First-principles data

r2SCAN predicts that Ba2AlSn2F11 [P32] has a per-atom electron population of the occupied Sn(5p) states of 0.9, a centroid of the occupied Sn 5p PDOS (E_VBM = 0) of -3.25 eV, a per-atom electron population of the occupied F(2p) states of 5.7 and a centroid of the occupied F 2p PDOS (E_VBM = 0) of -3.65 eV. r2SCAN gives La3Au4Si4 [Immm] a per-atom electron population of the occupied Si(3p) states of 3.1 and a DOS-weighted average of E − EF over occupied Si 3p states of -3.05 eV. r2SCAN gives Mo2Rh5Pt [Amm2] a per-atom electron population of the occupied Mo(4d) states of 5.1, a DOS-weighted average of E − EF over occupied Mo 4d states of -3.40 eV, a per-atom electron population of the occupied Rh(4d) states of 8.2, a DOS-weighted average of E − EF over occupied Rh 4d states of -3.33 eV, a per-atom electron population of the occupied Pt(5d) states of 8.8 and a DOS-weighted average of E − EF over occupied Pt 5d states of -4.49 eV. r2SCAN predicts that La5Cu2Ga3Al15 [I4mm] has a per-atom electron population of the occupied La(5d) states of 2.3, a DOS-weighted average of E − EF over occupied La 5d states of -2.41 eV, a per-atom electron population of the occupied La(4f) states of 0.2, a DOS-weighted average of E − EF over occupied La 4f states of -1.55 eV, a per-atom electron population of the occupied Cu(3d) states of 9.7 and a DOS-weighted average of E − EF over occupied Cu 3d states of -3.72 eV. r2SCAN+rVV10 predicts that CsTmCoS3 [Cmcm] has a per-atom electron population of the occupied Cs(5p) states of 6.0, a centroid of the occupied Cs 5p PDOS (E_VBM = 0) of -8.10 eV, a per-atom electron population of the occupied Tm(5d) states of 1.9, a per-atom electron population of the occupied Co(3d) states of 7.4, a centroid of the occupied Co 3d PDOS (E_VBM = 0) of -2.48 eV and a per-atom electron population of the occupied S(3p) states of 4.9. r2SCAN+rVV10 gives PtVTe4 [C2/m] a per-atom electron population of the occupied Te(5p) states of 4.2 and a DOS-weighted average of E − EF over occupied Te 5p states of -2.86 eV. r2SCAN gives Mg6MnRh5 [Cmmm] a per-atom electron population of the occupied Mn(3d) states of 5.6, a DOS-weighted average of E − EF over occupied Mn 3d states of -3.38 eV, a per-atom electron population of the occupied Rh(4d) states of 8.9 and a DOS-weighted average of E − EF over occupied Rh 4d states of -1.87 eV. r2SCAN predicts that LaGaF [R-3m] has a per-atom electron population of the occupied Ga(4p) states of 2.2, a centroid of the occupied Ga 4p PDOS (E_VBM = 0) of -1.97 eV, a per-atom electron population of the occupied F(2p) states of 5.5 and a centroid of the occupied F 2p PDOS (E_VBM = 0) of -7.20 eV. r2SCAN+rVV10 gives Hg4Te3S [R3m] a per-atom electron population of the occupied Hg(5d) states of 10, a DOS-weighted average of E − EF over occupied Hg 5d states of -7.12 eV, a per-atom electron population of the occupied Te(5s) states of 1.9, a DOS-weighted average of E − EF over occupied Te 5s states of -11.43 eV, a per-atom electron population of the occupied Te(5p) states of 4.8 and a DOS-weighted average of E − EF over occupied Te 5p states of -2.58 eV. r2SCAN predicts that Eu3Sb5O12 [I-43m] has a per-atom electron population of the occupied Sb(5p) states of 1.6, a centroid of the occupied Sb 5p PDOS (E_VBM = 0) of -3.39 eV, a per-atom electron population of the occupied O(2p) states of 4.9 and a centroid of the occupied O 2p PDOS (E_VBM = 0) of -2.89 eV. r2SCAN+U+rVV10 gives Cr(NH3)F3 [Aem2] a per-atom electron population of the occupied Cr(3d) states of 3.9, a centroid of the occupied Cr 3d PDOS (E_VBM = 0) of -1.82 eV, a per-atom electron population of the occupied N(2p) states of 4.3, a centroid of the occupied N 2p PDOS (E_VBM = 0) of -4.53 eV, a per-atom electron population of the occupied H(1s) states of 0.4 and a centroid of the occupied H 1s PDOS (E_VBM = 0) of -5.87 eV. r2SCAN+rVV10 gives CsTiPSe5 [P-1] a per-atom electron population of the occupied Cs(5p) states of 6.0, a centroid of the occupied Cs 5p PDOS (E_VBM = 0) of -7.69 eV, a per-atom electron population of the occupied Ti(3d) states of 2.6, a centroid of the occupied Ti 3d PDOS (E_VBM = 0) of -2.07 eV, a per-atom electron population of the occupied P(3p) states of 3.0 and a per-atom electron population of the occupied Se(4p) states of 4.5. r2SCAN+rVV10 gives Ti2AsSe2 [R-3m] a per-atom electron population of the occupied Se(4p) states of 4.4 and a DOS-weighted average of E − EF over occupied Se 4p states of -3.21 eV. r2SCAN predicts that HfZrCuGe4 [Cmcm] has a per-atom electron population of the occupied Ge(4s) states of 1.4, a DOS-weighted average of E − EF over occupied Ge 4s states of -8.87 eV, a per-atom electron population of the occupied Ge(4p) states of 2.8 and a DOS-weighted average of E − EF over occupied Ge 4p states of -3.47 eV. r2SCAN+rVV10 gives C16H12Cl3FeN2O2 [P-1] a per-atom electron population of the occupied N(2p) states of 3.5, a centroid of the occupied N 2p PDOS (E_VBM = 0) of -4.67 eV, a per-atom electron population of the occupied H(1s) states of 0.7, a centroid of the occupied H 1s PDOS (E_VBM = 0) of -6.12 eV, a per-atom electron population of the occupied Fe(3d) states of 5.8 and a centroid of the occupied Fe 3d PDOS (E_VBM = 0) of -4.14 eV. r2SCAN+rVV10 predicts that Ba2SiS4 (barium orthothiosilicate) [P21/m] has a per-atom electron population of the occupied Ba(5p) states of 6.0, a centroid of the occupied Ba 5p PDOS (E_VBM = 0) of -11.82 eV, a per-atom electron population of the occupied Si(3p) states of 2.3, a per-atom electron population of the occupied S(3p) states of 5.0 and a centroid of the occupied S 3p PDOS (E_VBM = 0) of -1.66 eV. r2SCAN+U+rVV10 predicts that Rb4FeSbCl12 [P4/mmm] has a per-atom electron population of the occupied Rb(4p) states of 6.0, a centroid of the occupied Rb 4p PDOS (E_VBM = 0) of -9.06 eV, a per-atom electron population of the occupied Fe(3d) states of 5.8, a centroid of the occupied Fe 3d PDOS (E_VBM = 0) of -5.67 eV, a per-atom electron population of the occupied Sb(5s) states of 1.3 and a centroid of the occupied Sb 5s PDOS (E_VBM = 0) of -11.41 eV. r2SCAN+rVV10 gives KNiNpSe3 [P21/m] a per-atom electron population of the occupied K(3p) states of 6.0, a DOS-weighted average of E − EF over occupied K 3p states of -14.07 eV, a per-atom electron population of the occupied Ni(3d) states of 8.7, a DOS-weighted average of E − EF over occupied Ni 3d states of -2.17 eV, a per-atom electron population of the occupied Np(6d) states of 2.2 and a per-atom electron population of the occupied Np(5f) states of 4.1. r2SCAN gives Mg3Ru2PtSn3 [P-62m] a per-atom electron population of the occupied Sn(5p) states of 3.0 and a DOS-weighted average of E − EF over occupied Sn 5p states of -3.45 eV. r2SCAN gives B32 LiGa a per-atom electron population of the occupied Ga(4s) states of 1.1, a DOS-weighted average of E − EF over occupied Ga 4s states of -7.77 eV, a per-atom electron population of the occupied Ga(4p) states of 2.6 and a DOS-weighted average of E − EF over occupied Ga 4p states of -3.97 eV. r2SCAN gives La3AgIn2 [P4/mmm] a per-atom electron population of the occupied In(5s) states of 1.2, a DOS-weighted average of E − EF over occupied In 5s states of -5.27 eV, a per-atom electron population of the occupied In(5p) states of 2.0 and a DOS-weighted average of E − EF over occupied In 5p states of -1.38 eV. r2SCAN predicts that Sr2CaCu2 [P4/mbm] has a per-atom electron population of the occupied Cu(3d) states of 9.9 and a DOS-weighted average of E − EF over occupied Cu 3d states of -2.82 eV. r2SCAN+rVV10 gives La3BiSb2 [Immm] a per-atom electron population of the occupied La(5d) states of 1.9, a per-atom electron population of the occupied La(4f) states of 0.2, a DOS-weighted average of E − EF over occupied La 4f states of -1.15 eV, a per-atom electron population of the occupied Bi(6s) states of 1.6, a DOS-weighted average of E − EF over occupied Bi 6s states of -10.14 eV and a per-atom electron population of the occupied Bi(6p) states of 3.7. r2SCAN+rVV10 predicts that SrSiAs2 [C2/c] has a per-atom electron population of the occupied Si(3p) states of 2.5, a per-atom electron population of the occupied As(4s) states of 1.6, a centroid of the occupied As 4s PDOS (E_VBM = 0) of -10.38 eV, a per-atom electron population of the occupied As(4p) states of 4.1 and a centroid of the occupied As 4p PDOS (E_VBM = 0) of -2.34 eV. r2SCAN gives RuRh5Ga6 [Immm] a per-atom electron population of the occupied Ga(4p) states of 2.0 and a DOS-weighted average of E − EF over occupied Ga 4p states of -4.78 eV. r2SCAN predicts that ZrCuGa [P63/mmc] has a per-atom electron population of the occupied Ga(4p) states of 2.4 and a DOS-weighted average of E − EF over occupied Ga 4p states of -3.35 eV. r2SCAN predicts that Ba3Zn4Ga2 [C2/m] has a per-atom electron population of the occupied Ga(4p) states of 3.5 and a DOS-weighted average of E − EF over occupied Ga 4p states of -1.43 eV. r2SCAN gives Y4RuPd [C2/c] a per-atom electron population of the occupied Y(4d) states of 2.0, a DOS-weighted average of E − EF over occupied Y 4d states of -1.75 eV, a per-atom electron population of the occupied Ru(4d) states of 7.5, a DOS-weighted average of E − EF over occupied Ru 4d states of -2.20 eV, a per-atom electron population of the occupied Pd(4d) states of 9.3 and a DOS-weighted average of E − EF over occupied Pd 4d states of -3.43 eV. r2SCAN gives HfNi15Zn4 [P4/mmm] a per-atom electron population of the occupied Hf(5d) states of 3.3, a DOS-weighted average of E − EF over occupied Hf 5d states of -3.17 eV, a per-atom electron population of the occupied Ni(3d) states of 8.9, a DOS-weighted average of E − EF over occupied Ni 3d states of -1.89 eV, a per-atom electron population of the occupied Zn(3d) states of 10 and a DOS-weighted average of E − EF over occupied Zn 3d states of -7.22 eV. r2SCAN+U gives HgMnO3 [P-1] a per-atom electron population of the occupied Hg(5d) states of 9.9, a centroid of the occupied Hg 5d PDOS (E_VBM = 0) of -5.17 eV, a per-atom electron population of the occupied Mn(3d) states of 4.8, a centroid of the occupied Mn 3d PDOS (E_VBM = 0) of -3.64 eV, a per-atom electron population of the occupied O(2p) states of 5.0 and a centroid of the occupied O 2p PDOS (E_VBM = 0) of -2.78 eV. r2SCAN predicts that Sc8C2N3 [C2/m] has a per-atom electron population of the occupied Sc(3d) states of 1.6, a DOS-weighted average of E − EF over occupied Sc 3d states of -2.34 eV, a per-atom electron population of the occupied C(2p) states of 3.5, a DOS-weighted average of E − EF over occupied C 2p states of -2.28 eV, a per-atom electron population of the occupied N(2p) states of 4.3 and a DOS-weighted average of E − EF over occupied N 2p states of -3.96 eV. r2SCAN+rVV10 gives C22H28I2N4O2PtS2 [P-1] a per-atom electron population of the occupied I(5p) states of 5.4 and a centroid of the occupied I 5p PDOS (E_VBM = 0) of -1.16 eV.